- aqueous conversion of [TiO(C9H7NO)(H2O)4]²⁺ (distorted octahedral, singlet, ligand bound by 1 phenolic O, protonated at ring N) to [Ti(C9H7NO)(OH)2(H2O)3]²⁺ (octahedral, singlet, ligand bound by 1 phenolic O, protonated at ring N), balanced by liquid water; ligand, in any protonation state: 8-hydroxyquinolinate: LC-ωPBE-D3(BJ)/SMD//B3LYP-D4 with no outer waters (remark: not checked against measurements) Gibbs energy change under standard-state conditions at 25 °C -6.6 kJ/mol
- aqueous conversion of [Ga(C2H3O2)3(H2O)3] (octahedral, singlet, ligand bound by 3 carboxyl O) to [Ga(C2H3O2)3(H2O)2] (octahedral, singlet, ligand bound by 4 carboxyl O), balanced by liquid water; ligand, in any protonation state: acetate: ωB97M-V/SMD//B3LYP-D4 with no outer waters (remark: not checked against measurements) Gibbs energy change under standard-state conditions at 25 °C -3.8 kJ/mol
- aqueous conversion of [Au(C2H4NO2)(OH)(H2O)]⁺ (square planar, singlet, ligand bound by 1 amine N and 1 carboxyl O) to [Au(C2H5NO2)(OH)2(H2O)]⁺ (square planar, singlet, ligand bound by 1 amine N, protonated at carboxyl O), balanced by liquid water; ligand, in any protonation state: glycinate: LC-ωPBE-D3(BJ)/SMD//B3LYP-D4 with no outer waters (remark: not checked against measurements) Gibbs energy change under standard-state conditions at 25 °C 29.7 kJ/mol
- aqueous conversion of [WO(C4H4O6)(OH)(H2O)] (distorted square pyramidal, doublet, ligand bound by 1 alcohol O and 1 carboxyl O, protonated at alcohol O and carboxyl O) to [WO(C4H5O6)(OH)2(H2O)2] (octahedral, doublet, ligand bound by 1 carboxyl O, protonated at alcohol O ×2 and carboxyl O), balanced by liquid water; ligand, in any protonation state: L-tartrate: r²SCAN-D4/SMD//B3LYP-D4 with no outer waters (remark: not checked against measurements) Gibbs energy change under standard-state conditions at 25 °C 3.6 kJ/mol
- aqueous conversion of [Ce(C2H6O7P2)(OH)(H2O)5]⁺ (dodecahedral, singlet, ligand bound by 2 phosphoryl O, protonated at alcohol O and phosphoryl O ×2) to [Ce(C2H6O7P2)(OH)(H2O)4]⁺ (capped trigonal prismatic, singlet, ligand bound by 2 phosphoryl O, protonated at alcohol O and phosphoryl O ×2), balanced by liquid water; ligand, in any protonation state: 1-hydroxyethane-1,1-diphosphonate: r²SCAN-D4/SMD//B3LYP-D4 with no outer waters (remark: not checked against measurements) Gibbs energy change under standard-state conditions at 25 °C 12.2 kJ/mol
- aqueous conversion of [Sb(O2)(OH)5]²⁻ (octahedral, singlet, ligand bound by 1 O) to [SbO(HO2)(OH)4]²⁻ (octahedral, singlet, ligand bound by 1 O, protonated at O), balanced by liquid water; ligand, in any protonation state: peroxide: ωB97M-V/SMD//B3LYP-D4 with no outer waters (remark: not checked against measurements) Gibbs energy change under standard-state conditions at 25 °C -0.7 kJ/mol
- aqueous conversion of [MoO2(C2HO4)2(H2O)] (distorted octahedral, singlet, ligand bound by 3 carboxyl O, protonated at carboxyl O ×2) to [MoO2(C2HO4)2] (octahedral, singlet, ligand bound by 4 carboxyl O, protonated at carboxyl O ×2), balanced by liquid water; ligand, in any protonation state: oxalate: ωB97M-V/SMD//B3LYP-D4 with no outer waters (remark: not checked against measurements) Gibbs energy change under standard-state conditions at 25 °C -11.4 kJ/mol
- aqueous conversion of [Sn(C5H7O2)(OH)(H2O)] (distorted seesaw, singlet, ligand bound by 2 carbonyl O) to [Sn(C5H7O2)(OH)] (trigonal pyramidal, singlet, ligand bound by 2 carbonyl O), balanced by liquid water; ligand, in any protonation state: acetylacetonate: LC-ωPBE-D3(BJ)/SMD//B3LYP-D4 with no outer waters (remark: not checked against measurements) Gibbs energy change under standard-state conditions at 25 °C -13.1 kJ/mol
- aqueous conversion of [Mn(C4H5O6)(H2O)4]⁺ (octahedral, sextet, ligand bound by 1 alcohol OH and 1 carboxyl O, protonated at alcohol O, carboxyl O and coordinated alcohol O) to [Mn(C4H5O6)(H2O)5]⁺ (octahedral, sextet, ligand bound by 1 carboxyl O, protonated at alcohol O ×2 and carboxyl O), balanced by liquid water; ligand, in any protonation state: L-tartrate: r²SCAN-D4/SMD//B3LYP-D4 with no outer waters (remark: not checked against measurements) Gibbs energy change under standard-state conditions at 25 °C -5.4 kJ/mol
- aqueous conversion of [Zr(C3H3O4)(OH)(H2O)4]²⁺ (pentagonal bipyramidal, singlet, ligand bound by 2 carboxyl O, protonated at carboxyl O) to [Zr(C3H3O4)(OH)(H2O)5]²⁺ (dodecahedral, singlet, ligand bound by 2 carboxyl O, protonated at carboxyl O), balanced by liquid water; ligand, in any protonation state: malonate: ωB97M-V/SMD//B3LYP-D4 with 12 explicit outer waters and a learned potential's vibrations (remark: not checked against measurements; unsure by about 10 kJ/mol) Gibbs energy change under standard-state conditions at 25 °C 11.0 kJ/mol
- the aqueous conversion of [La(SO4)2(H2O)7]⁻ (capped square antiprismatic, singlet, ligand bound by 2 sulfuryl O) to [La(SO4)2(H2O)5]⁻ (capped trigonal prismatic, singlet, ligand bound by 2 sulfuryl O), balanced by liquid water; ligand, in any protonation state: sulfate: ωB97M-V/SMD//B3LYP-D4 with no outer waters (remark: not checked against measurements) Gibbs energy change under standard-state conditions at 25 °C -2.2 kJ/mol
- the aqueous conversion of [Hf(C2H3O2)(OH)2(H2O)4]⁺ (distorted dodecahedral, singlet, ligand bound by 2 carboxyl O) to [Hf(C2H3O2)(OH)2(H2O)3]⁺ (octahedral, singlet, ligand bound by 1 carboxyl O), balanced by liquid water; ligand, in any protonation state: acetate: ωB97M-V/SMD//B3LYP-D4 with no outer waters (remark: not checked against measurements) Gibbs energy change under standard-state conditions at 25 °C -3.9 kJ/mol
- aqueous conversion of [Ge(C3H2O4)(H2O)] (trigonal pyramidal, singlet, ligand bound by 2 carboxyl O) to [Ge(C3H3O4)(OH)(H2O)] (trigonal pyramidal, singlet, ligand bound by 1 carboxyl O, protonated at carboxyl O), balanced by liquid water; ligand, in any protonation state: malonate: LC-ωPBE-D3(BJ)/SMD//B3LYP-D4 with no outer waters (remark: not checked against measurements) Gibbs energy change under standard-state conditions at 25 °C 16.8 kJ/mol
- aqueous conversion of [Te(C2HO4)(OH)3] (seesaw, singlet, ligand bound by 1 carboxyl O, protonated at carboxyl O) to [Te(C2O4)(OH)2] (seesaw, singlet, ligand bound by 2 carboxyl O), balanced by liquid water; ligand, in any protonation state: oxalate: PBE0-D3(BJ)/SMD//B3LYP-D4 with no outer waters (remark: not checked against measurements) Gibbs energy change under standard-state conditions at 25 °C 3.8 kJ/mol
- aqueous conversion of [CuF3(H2O)3] (octahedral, triplet) to [CuF3(H2O)2] (square pyramidal, singlet), atom balance closed with H2O(liq): ωB97M-V/SMD//B3LYP-D4 with no outer waters (remark: not checked against measurements) Gibbs energy change under standard-state conditions at 25 °C 21.8 kJ/mol
- the aqueous conversion of [Co(C10H13N2O8)(H2O)]⁻ (distorted octahedral, quartet, ligand bound by 2 amine N and 3 carboxyl O, protonated at carboxyl O) to [Co(C10H13N2O8)]⁻ (octahedral, quartet, ligand bound by 2 amine N and 4 carboxyl O, protonated at carboxyl O), balanced by liquid water; ligand, in any protonation state: ethylenediaminetetraacetate: r²SCAN-D4/SMD//B3LYP-D4 with no outer waters (remark: not checked against measurements) Gibbs energy change under standard-state conditions at 25 °C -8.2 kJ/mol
- aqueous conversion of [Ce(C2H5O7P2)(H2O)6] (dodecahedral, doublet, ligand bound by 2 phosphoryl O, protonated at alcohol O and phosphoryl O) to [Ce(C2H5O7P2)(H2O)7] (capped square antiprismatic, doublet, ligand bound by 2 phosphoryl O, protonated at alcohol O and phosphoryl O), balanced by liquid water; ligand, in any protonation state: 1-hydroxyethane-1,1-diphosphonate: ωB97M-V/SMD//B3LYP-D4 with no outer waters (remark: not checked against measurements) Gibbs energy change under standard-state conditions at 25 °C 15.7 kJ/mol
- aqueous conversion of [Zr(C4H4O5)(H2O)5]²⁺ (distorted capped trigonal prismatic, singlet, ligand bound by 1 alcohol O and 1 carboxyl O, protonated at carboxyl O) to [Zr(C4H5O5)(OH)(H2O)4]²⁺ (pentagonal bipyramidal, singlet, ligand bound by 1 alcohol OH and 1 carboxyl O, protonated at carboxyl O and coordinated alcohol O), balanced by liquid water; ligand, in any protonation state: L-malate: ωB97M-V/SMD//B3LYP-D4 with no outer waters (remark: not checked against measurements) Gibbs energy change under standard-state conditions at 25 °C 2.3 kJ/mol
- aqueous conversion of [WOF2(OH)2]⁻ (distorted trigonal bipyramidal, doublet) to [WOF2(OH)2(H2O)]⁻ (octahedral, doublet), atom balance closed with H2O(liq): PBE0-D3(BJ)/SMD//B3LYP-D4 with no outer waters (remark: not checked against measurements) Gibbs energy change under standard-state conditions at 25 °C 7.5 kJ/mol
- aqueous conversion of [Mg(C6H5O7)(OH)(H2O)2]²⁻ (octahedral, singlet, ligand bound by 1 alcohol OH and 2 carboxyl O, protonated at coordinated alcohol O) to [Mg(C6H5O7)(OH)(H2O)3]²⁻ (octahedral, singlet, ligand bound by 1 alcohol OH and 1 carboxyl O, protonated at coordinated alcohol O), balanced by liquid water; ligand, in any protonation state: citrate: ωB97M-V/SMD//B3LYP-D4 with 12 explicit outer waters and a learned potential's vibrations (remark: not checked against measurements; unsure by about 10 kJ/mol) Gibbs energy change under standard-state conditions at 25 °C 16.0 kJ/mol
- aqueous conversion of [Sn(NH3)(H2O)4]²⁺ (roughly square pyramidal, singlet) to [Sn(NH3)(H2O)5]²⁺ (pentagonal pyramidal, singlet), atom balance closed with H2O(liq): LC-ωPBE-D3(BJ)/SMD//B3LYP-D4 with no outer waters (remark: not checked against measurements) Gibbs energy change under standard-state conditions at 25 °C 7.6 kJ/mol
- aqueous conversion of [Ti(C2H3O3)(OH)(H2O)4]²⁺ (octahedral, singlet, ligand bound by 1 alcohol O, protonated at carboxyl O) to [TiO(C2H4O3)(H2O)4]²⁺ (octahedral, singlet, ligand bound by 1 carboxyl O, protonated at alcohol O and carboxyl O), balanced by liquid water; ligand, in any protonation state: glycolate: ωB97M-V/SMD//B3LYP-D4 with no outer waters (remark: not checked against measurements) Gibbs energy change under standard-state conditions at 25 °C 8.0 kJ/mol
- the aqueous conversion of [VF2(OH)2(H2O)2]⁻ (distorted octahedral, triplet) to [VF2(OH)2]⁻ (tetrahedral, triplet), balanced by liquid water: LC-ωPBE-D3(BJ)/SMD//B3LYP-D4 with no outer waters (remark: not checked against measurements) Gibbs energy change under standard-state conditions at 25 °C -1.9 kJ/mol
- aqueous conversion of [Ce(C3H5O3)(H2O)7]²⁺ (tricapped trigonal prismatic, doublet, ligand bound by 1 alcohol OH and 1 carboxyl O, protonated at coordinated alcohol O) to [Ce(C3H5O3)(H2O)7]²⁺ (square antiprismatic, doublet, ligand bound by 1 carboxyl O, protonated at alcohol O), ligand, in any protonation state: L-lactate: ωB97M-V/SMD//B3LYP-D4 with no outer waters (remark: not checked against measurements) Gibbs energy change under standard-state conditions at 25 °C 9.2 kJ/mol
- aqueous conversion of [Ce(SO4)(OH)(H2O)7]⁺ (capped square antiprismatic, singlet, ligand bound by 1 sulfuryl O) to [Ce(SO4)(OH)(H2O)5]⁺ (square antiprismatic, singlet, ligand bound by 2 sulfuryl O), balanced by liquid water; ligand, in any protonation state: sulfate: ωB97M-V/SMD//B3LYP-D4 with 12 explicit outer waters and a learned potential's vibrations (remark: not checked against measurements; unsure by about 10 kJ/mol) Gibbs energy change under standard-state conditions at 25 °C 10.0 kJ/mol
- the aqueous conversion of [Ni(C3H4N2)2(OH)(H2O)3]⁺ (octahedral, triplet, ligand bound by 2 ring N, protonated at ring N ×2) to [Ni(C3H4N2)2(OH)(H2O)]⁺ (square planar, singlet, ligand bound by 2 ring N, protonated at ring N ×2), balanced by liquid water; ligand, in any protonation state: pyrazole: LC-ωPBE-D3(BJ)/SMD//B3LYP-D4 with no outer waters (remark: not checked against measurements) Gibbs energy change under standard-state conditions at 25 °C 36.8 kJ/mol
- the aqueous conversion of [Zr(C3H2O4)2(OH)(H2O)2]⁻ (pentagonal bipyramidal, singlet, ligand bound by 4 carboxyl O) to [Zr(C3H2O4)(C3H3O4)(OH)2]⁻ (octahedral, singlet, ligand bound by 4 carboxyl O, protonated at carboxyl O), balanced by liquid water; ligand, in any protonation state: malonate: r²SCAN-D4/SMD//B3LYP-D4 with no outer waters (remark: not checked against measurements) Gibbs energy change under standard-state conditions at 25 °C 17.6 kJ/mol
- aqueous conversion of [V(C2H5O7P2)(OH)(H2O)3]⁻ (octahedral, triplet, ligand bound by 2 phosphoryl O, protonated at alcohol O and phosphoryl O) to [V(C2H6O7P2)(OH)2(H2O)2]⁻ (octahedral, triplet, ligand bound by 2 phosphoryl O, protonated at alcohol O and phosphoryl O ×2), balanced by liquid water; ligand, in any protonation state: 1-hydroxyethane-1,1-diphosphonate: PBE0-D3(BJ)/SMD//B3LYP-D4 with no outer waters (remark: not checked against measurements) Gibbs energy change under standard-state conditions at 25 °C 3.3 kJ/mol
- the aqueous conversion of [Fe(NO3)(OH)(H2O)4] (octahedral, quintet, ligand bound by 1 O) to [Fe(NO3)(OH)(H2O)2] (trigonal bipyramidal, quintet, ligand bound by 2 O), balanced by liquid water; ligand, in any protonation state: nitrate: ωB97M-V/SMD//B3LYP-D4 with no outer waters (remark: not checked against measurements) Gibbs energy change under standard-state conditions at 25 °C -0.6 kJ/mol
- aqueous conversion of [Au(C3H3O4)(H2O)3]²⁺ (square planar, singlet, ligand bound by 1 carboxyl O, protonated at carboxyl O) to [Au(C3H4O4)(OH)(H2O)]²⁺ (square planar, singlet, ligand bound by 2 carboxyl O, protonated at carboxyl O ×2), balanced by liquid water; ligand, in any protonation state: malonate: ωB97M-V/SMD//B3LYP-D4 with no outer waters (remark: not checked against measurements) Gibbs energy change under standard-state conditions at 25 °C 7.8 kJ/mol
- the aqueous conversion of [La(C5H7O2)(OH)(H2O)4]⁺ (distorted pentagonal bipyramidal, singlet, ligand bound by 2 carbonyl O) to [La(C5H7O2)(OH)(H2O)2]⁺ (trigonal bipyramidal, singlet, ligand bound by 2 carbonyl O), balanced by liquid water; ligand, in any protonation state: acetylacetonate: r²SCAN-D4/SMD//B3LYP-D4 with no outer waters (remark: not checked against measurements) Gibbs energy change under standard-state conditions at 25 °C 3.2 kJ/mol
- aqueous conversion of [Fe(C5H8NO4)(OH)(H2O)3]⁺ (octahedral, sextet, ligand bound by 1 amine N and 1 carboxyl O, protonated at carboxyl O) to [Fe(C5H8NO4)(OH)(H2O)3]⁺ (octahedral, sextet, ligand bound by 2 carboxyl O, protonated at amine N), ligand, in any protonation state: L-glutamate: ωB97M-V/SMD//B3LYP-D4 with 12 explicit outer waters and a learned potential's vibrations (remark: not checked against measurements; unsure by about 10 kJ/mol) Gibbs energy change under standard-state conditions at 25 °C 26.0 kJ/mol